{"compound": "ytterbium hexaboride (YbB6)", "space_group": "Pm-3m", "system": "(110) face, d_slab = 11.6 Å", "method": "PET-OMat-S (machine-learned potential)", "surface energy γ [J m⁻²]": 2.3}
{"compound": "Ag2BaGa4Pd(10-10) slab", "space_group": "R-3m", "system": "d_slab = 3.8 Å", "method": "DFT-LDA", "remark": "doubtful: it includes the strain energy of another functional's geometry", "surface energy γ [J m⁻²]": 1.1}
{"compound": "Hg3S2Se(11-20) slab", "space_group": "P3m1", "system": "d_slab = 8.4 Å", "method": "PET-OMat-S+D3(BJ) (machine-learned potential)", "remark": "doubtful: the cells may differ in a second way, such as a distortion that only some of them made, so their differences needn't come from the stated change", "surface energy γ [J m⁻²]": 0.3}
{"compound": "YCu3Ga2", "space_group": "P63/mmc", "system": "(10-10) surface, 10.6 Å film", "method": "HSE06 hybrid DFT", "remark": "doubtful: it includes the strain energy of another functional's geometry", "surface energy γ [J m⁻²]": 1.5}
{"compound": "CoMoTiV(110) slab", "space_group": "F-43m", "system": "d_slab = 10.5 Å", "method": "DFT-LDA", "remark": "doubtful: it includes the strain energy of another functional's geometry", "surface energy γ [J m⁻²]": 2.9}
{"compound": "CoTi3(100) slab", "space_group": "Imm2", "system": "d_slab = 5.7 Å", "method": "HSE06 hybrid DFT", "remark": "doubtful: it includes the strain energy of another functional's geometry", "surface energy γ [J m⁻²]": 2.2}
{"compound": "Ca2ZnO3", "space_group": "Cmc21", "system": "(110) surface, 11.2 Å film", "method": "SevenNet-l3i5+D3(BJ) (machine-learned potential)", "remark": "doubtful: the cells may differ in a second way, such as a distortion that only some of them made, so their differences needn't come from the stated change", "surface energy γ [J m⁻²]": 1.5}
{"compound": "Ta2MoSi2", "space_group": "P4/mbm", "system": "(100) surface, 6.5 Å film", "method": "MACE-MPA-0 (machine-learned potential)", "surface energy γ [J m⁻²]": 2.6}
{"compound": "BaBiFMg(100) slab", "space_group": "P4/nmm", "system": "d_slab = 9.3 Å", "method": "r2SCAN meta-GGA", "surface energy γ [J m⁻²]": 0.6}
{"compound": "dilithium cyanamide (Li2CN2)", "space_group": "I4/mmm", "system": "(100) face, d_slab = 5.5 Å", "method": "DFT-LDA", "remark": "doubtful: it includes the strain energy of another functional's geometry", "surface energy γ [J m⁻²]": 0.5}
{"compound": "CaLa2O6Zr(11-20) slab", "space_group": "R-3", "system": "d_slab = 8.9 Å", "method": "HSE06 hybrid DFT", "surface energy γ [J m⁻²]": 0.9}
{"compound": "BiSn3Te4(10-10) slab", "space_group": "R-3m", "system": "d_slab = 4.0 Å", "method": "HSE06 hybrid DFT", "remark": "doubtful: it includes the strain energy of another functional's geometry", "surface energy γ [J m⁻²]": 0.2}
{"compound": "AlB2-type scandium diboride(10-11) slab", "space_group": "P6/mmm", "system": "d_slab = 17.1 Å", "method": "DFT (PBEsol)", "surface energy γ [J m⁻²]": 2.6}
{"compound": "RhTa4(110) slab", "space_group": "I4/m", "system": "d_slab = 5.0 Å", "method": "MACE-MPA-0 (machine-learned potential)", "surface energy γ [J m⁻²]": 2.8}
{"compound": "Pd8In", "space_group": "I4/mmm", "system": "(110) surface, 5.9 Å film", "method": "HSE06 hybrid DFT", "remark": "doubtful: it includes the strain energy of another functional's geometry", "surface energy γ [J m⁻²]": 1.4}
{"compound": "Al2CuPd6(100) slab", "space_group": "Fmmm", "system": "d_slab = 6.0 Å", "method": "PET-OMAD-S (machine-learned potential)", "surface energy γ [J m⁻²]": 1.7}
{"compound": "La4Sc(101) slab", "space_group": "I4/mmm", "system": "d_slab = 10.7 Å", "method": "r²SCAN+SOC", "remark": "doubtful: it includes the strain energy of another functional's geometry", "surface energy γ [J m⁻²]": 0.9}
{"compound": "L12 FePd3(311) slab", "system": "d_slab = 5.8 Å", "method": "r2SCAN meta-GGA", "surface energy γ [J m⁻²]": 1.9}
{"compound": "CsMo3S3(0001) slab", "space_group": "P63/m", "system": "d_slab = 11.0 Å", "method": "r2SCAN meta-GGA", "surface energy γ [J m⁻²]": 0.9}
{"compound": "Br2HK(100) slab", "space_group": "I4/mcm", "system": "d_slab = 10.9 Å", "method": "HSE06 hybrid DFT", "surface energy γ [J m⁻²]": 0.1}
{"compound": "CGaMo2(11-20) slab", "space_group": "R3m", "system": "d_slab = 7.5 Å", "method": "HSE12", "remark": "doubtful: it includes the strain energy of another functional's geometry", "surface energy γ [J m⁻²]": 2.5}
{"compound": "RuCuAl4", "space_group": "P4/mmm", "system": "(101) surface, 10.0 Å film", "method": "DFT (PBEsol)", "surface energy γ [J m⁻²]": 1.3}
{"compound": "AlCu5Ni6(001) slab", "space_group": "Immm", "system": "d_slab = 5.3 Å", "method": "SevenNet-0 (machine-learned potential)", "surface energy γ [J m⁻²]": 1.8}
{"compound": "Fe2GaNi(100) slab", "space_group": "I4/mmm", "system": "d_slab = 3.5 Å", "method": "DFT (PBEsol)", "surface energy γ [J m⁻²]": 2.3}
{"compound": "Ba8Mg(110) slab", "space_group": "I4/mmm", "system": "d_slab = 10.1 Å", "method": "BEEF-vdW", "remark": "doubtful: it includes the strain energy of another functional's geometry", "surface energy γ [J m⁻²]": 0.4}
{"compound": "BaP2Zr(11-20) slab", "space_group": "R-3m", "system": "d_slab = 7.8 Å", "method": "DFT (PBEsol)", "surface energy γ [J m⁻²]": 0.9}
{"compound": "HfNiP", "space_group": "Pnma", "system": "(010) surface, 7.3 Å film", "method": "HSE06 hybrid DFT", "remark": "doubtful: it includes the strain energy of another functional's geometry", "surface energy γ [J m⁻²]": 2.3}
{"compound": "In2IrLa(001) slab", "space_group": "Cmcm", "system": "d_slab = 16.3 Å", "method": "r²SCAN+SOC", "remark": "doubtful: it includes the strain energy of another functional's geometry", "surface energy γ [J m⁻²]": 1.1}
{"compound": "Ca2Zn3(100) slab", "space_group": "Immm", "system": "d_slab = 8.8 Å", "method": "HSE06 hybrid DFT", "remark": "doubtful: it includes the strain energy of another functional's geometry", "surface energy γ [J m⁻²]": 0.8}
{"compound": "Fe2Ni2PdPt(101) slab", "space_group": "P4/mmm", "system": "d_slab = 10.2 Å", "method": "DFT (PBEsol)", "surface energy γ [J m⁻²]": 2.3}
{"compound": "CaYPd4Al2", "space_group": "P-6m2", "system": "(11-20) surface, 8.6 Å film", "method": "SevenNet-0 (machine-learned potential)", "surface energy γ [J m⁻²]": 1.0}
{"compound": "Ga2Pd6Sc(110) slab", "space_group": "C2/m", "system": "d_slab = 7.7 Å", "method": "PET-OMAD-S (machine-learned potential)", "surface energy γ [J m⁻²]": 1.4}